Calculated properties

Al2SiO5 (amorphous), one Kr atom, at one cell's lowest site, centred 2.42 Å from the nearest atom of the undisturbed glass, closest contact Kr to O 2.79 Å | rev-vdW-DF2 on r2SCAN+rVV10 geometries (remark: not checked against measurements; a learned potential made the glass; bonds of the glass change) | solution energy (relative to the free gas, negative if bound): 0.66 eV
additional germanium atom in the amorphous Ta2O5 matrix, charge +4, Fermi level at mid-gap, mean over cells' lowest sites | r2SCAN+rVV10 on r2SCAN geometries (remark: not checked against measurements; a learned potential made the glass) | formation energy in the Ge-rich limit (bulk Ge reference): -1.43 eV | solution energy with a gas-phase Ge atom as reference: -5.49 eV
Ti2N (P42/mnm), Cl trapped at a vacancy of Ti, Cl next to 5 Ti and 4 N, including the vacancy's formation, Cl taken from HCl with release of H2, removed Ti referred to the pure element | r2SCAN+rVV10 on rescaled r2SCAN geometries (remark: not checked against measurements) | dissolution energy neglecting zero-point vibrations: 3.75 eV | impurity solution energy after r2SCAN zero-point correction: 3.75 eV
cubic ZrN (Fm-3m, no. 225), V_Zr–He complex, He next to 6 N, including the vacancy's formation, He taken from He gas, removed Zr referred to the pure element | PBEsol on rescaled r2SCAN geometries (remark: not checked against measurements) | dissolution energy neglecting zero-point vibrations: 3.94 eV | impurity solution energy after r2SCAN zero-point correction: 4.03 eV
Y2Si2O7 (amorphous), one H2O molecule, at one cell's lowest site, centred 2.19 Å from the nearest atom of the undisturbed glass, closest contact H to O 1.23 Å | r2SCAN on r2SCAN+rVV10 geometries (remark: not checked against measurements; a learned potential made the glass; for the intact gas, which may also react with the glass) | solution energy (relative to the free gas, negative if bound): -1.19 eV
tetragonal Nb4N3 (I4/mmm, no. 139), lanthanum-for-niobium substitution, the lowest of the inequivalent sites | RPBE on r2SCAN geometries (remark: not checked against measurements) | heat of solution of lanthanum (references: bulk La and bulk Nb): 1.66 eV
trigonal Ta2N (P-31m, no. 162), cadmium-for-nitrogen substitution, the lowest of the inequivalent sites | PBEsol on r2SCAN geometries (remark: not checked against measurements) | Cd impurity formation energy, referenced to bulk Cd and N2: 10.47 eV
tetragonal Ta4N5 (I4/m, no. 87), V_Ta–C complex, C next to 1 N, host N displaced off the lattice sites, including the vacancy's formation, C taken from CH4 with release of H2, removed Ta referred to the pure element | PBEsol on rescaled r2SCAN geometries (remark: not checked against measurements; a site further from the vacancy may bind it more) | dissolution energy neglecting zero-point vibrations: 7.33 eV | impurity solution energy after r2SCAN zero-point correction: 6.83 eV
tetragonal Ta (P42/mnm, no. 136), substitutional zinc dopant, the lowest of the inequivalent sites | PBEsol on r2SCAN geometries (remark: not checked against measurements) | Zn defect formation energy (reference: elemental bulk Zn): -0.05 eV
cubic WN (Pm-3m, no. 221), scandium at an interstitial site | RPBE on r2SCAN geometries (remark: not checked against measurements) | Sc defect formation energy (reference: elemental bulk Sc): -2.12 eV
hexagonal Pd2Si (P-62m, no. 189), sodium-for-palladium substitution, the lowest of the inequivalent sites | PBEsol on r2SCAN geometries (remark: not checked against measurements) | heat of solution of sodium (references: bulk Na and bulk Pd): 1.12 eV
additional ruthenium atom in the amorphous GeSe matrix, charge 0, mean over cells' lowest sites | HSE06 on r2SCAN geometries (remark: not checked against measurements; a learned potential made the glass) | solution energy with a gas-phase Ru atom as reference: -6.17 eV
tetragonal TaTiN2 (I41/amd, no. 141), silver at an interstitial site, an ordered alloy | optB86b-vdW on r2SCAN geometries (remark: not checked against measurements; it pushes an atom of N off its site) | Ag defect formation energy (reference: elemental bulk Ag): 11.12 eV
orthorhombic IrSi (Pnma, no. 62), sodium-for-iridium substitution | PBEsol on r2SCAN geometries (remark: not checked against measurements) | heat of solution of sodium (references: bulk Na and bulk Ir): 2.45 eV
Ti2CN (I41/amd), interstitial Ir, an ordered alloy | optB86b-vdW on r2SCAN geometries (remark: not checked against measurements) | Ir defect formation energy (reference: elemental bulk Ir): 9.59 eV
trigonal Al3Ni2 (P-3m1, no. 164), iron-for-nickel substitution, rich limits set by the pure elements or spontaneous vacancies, ignoring other compounds | PBEsol on r2SCAN geometries (remark: not checked against measurements) | Fe impurity formation energy in the Ni-rich limit, referenced to bulk Fe: 1.10 eV | Fe impurity formation energy in the Al-rich limit, referenced to bulk Fe: -0.45 eV
cubic TiC (Fm-3m, no. 225), lithium-for-titanium substitution | PBEsol on r2SCAN geometries (remark: not checked against measurements) | heat of solution of lithium (references: bulk Li and bulk Ti): 5.89 eV
cubic AlRh (Pm-3m, no. 221), gold-for-rhodium substitution, rich limits set by the pure elements or spontaneous vacancies, ignoring other compounds | optB86b-vdW on r2SCAN geometries (remark: not checked against measurements) | Au impurity formation energy in the Rh-rich limit, referenced to bulk Au: 2.20 eV | Au impurity formation energy in the Al-rich limit, referenced to bulk Au: 0.46 eV
an extra Ni atom in amorphous La2O3, charge +1, Fermi level at mid-gap, mean over cells' lowest sites | DFT (r2SCAN) (remark: not checked against measurements; a learned potential made the glass; the glass settled further in some cells) | formation energy in the Ni-rich limit (bulk Ni reference): 0.48 eV | solution energy with a gas-phase Ni atom as reference: -4.11 eV
Ru (P63/mmc), Y on Ru's site | PBEsol on r2SCAN geometries (remark: not checked against measurements) | Y defect formation energy (reference: elemental bulk Y): 1.40 eV
hexagonal TaN (P-6m2, no. 187), iron-for-tantalum substitution, rich limits set by the pure elements or spontaneous vacancies, ignoring other compounds | optB86b-vdW on r2SCAN geometries (remark: not checked against measurements) | Fe impurity formation energy in the Ta-rich limit, referenced to bulk Fe: 2.73 eV | Fe impurity formation energy in the N-rich limit, referenced to bulk Fe: 0.06 eV
hexagonal Ti3SiC2 (P63/mmc, no. 194), beryllium-for-titanium substitution, the lowest of the inequivalent sites | optB86b-vdW on r2SCAN geometries (remark: not checked against measurements) | heat of solution of beryllium (references: bulk Be and bulk Ti): 2.90 eV
trigonal W2C (P-31m, no. 162), chromium-for-tungsten substitution | DFT (r2SCAN) (remark: not checked against measurements) | heat of solution of chromium (references: bulk Cr and bulk W): -0.06 eV
additional titanium atom in the amorphous HfAl2O5 matrix, charge +2, Fermi level at mid-gap, mean over cells' lowest sites | PBEsol on r2SCAN geometries (remark: not checked against measurements; a learned potential made the glass; the glass settled further in some cells; this method may prefer other sites) | formation energy in the Ti-rich limit (bulk Ti reference): -1.01 eV | solution energy with a gas-phase Ti atom as reference: -6.83 eV
additional silicon atom in the amorphous Ta2N matrix, relaxed from the largest voids, mean over sites | DFT (r2SCAN) (remark: not checked against measurements; a learned potential made the glass; the glass settled further at some sites; an estimate, as the glass settled further at some sites) | formation energy in the Si-rich limit (bulk Si reference): -0.27 eV
Mo2C (Pbcn), interstitial B, most stable site, B next to 6 Mo and 2 C, B taken from α-rhombohedral B | r2SCAN+rVV10 on rescaled r2SCAN geometries (remark: not checked against measurements) | dissolution energy neglecting zero-point vibrations: 0.70 eV
an extra In atom in amorphous La2Si2O7, charge +2, Fermi level at mid-gap, mean over cells' lowest sites | DFT (r2SCAN) (remark: not checked against measurements; a learned potential made the glass) | formation energy in the In-rich limit (bulk In reference): 0.96 eV | solution energy with a gas-phase In atom as reference: -1.44 eV
hexagonal TaSi2 (P6222, no. 180), iron-for-silicon substitution, rich limits set by the pure elements or spontaneous vacancies, ignoring other compounds | RPBE on r2SCAN geometries (remark: not checked against measurements) | Fe impurity formation energy in the Ta-rich limit, referenced to bulk Fe: 0.36 eV | Fe impurity formation energy in the Si-rich limit, referenced to bulk Fe: 1.02 eV
tetragonal MoSi2 (I4/mmm, no. 139), magnesium-for-silicon substitution, rich limits set by the pure elements or spontaneous vacancies, ignoring other compounds | DFT (r2SCAN) (remark: not checked against measurements; may not be converged with the cell's size) | Mg impurity formation energy in the Mo-rich limit, referenced to bulk Mg: 0.55 eV | Mg impurity formation energy in the Si-rich limit, referenced to bulk Mg: 1.26 eV
additional manganese atom in the amorphous Si3N4 matrix, charge 0, mean over cells' lowest sites | HSE06 on r2SCAN geometries (remark: not checked against measurements; a learned potential made the glass; the guest binds to a flaw of the glass in some cells; this method may prefer other sites) | solution energy with a gas-phase Mn atom as reference: -2.63 eV
Os (P63/mmc), Mn on Os's site | RPBE on r2SCAN geometries (remark: not checked against measurements) | Mn defect formation energy (reference: elemental bulk Mn): -0.11 eV
Ti2AlC (P63/mmc), He trapped at a vacancy of Al, He next to 3 Ti, including the vacancy's formation, He taken from He gas, removed Al referred to the pure element | DFT (r2SCAN) (remark: not checked against measurements) | dissolution energy neglecting zero-point vibrations: 3.70 eV | ZPE-corrected solution energy: 3.76 eV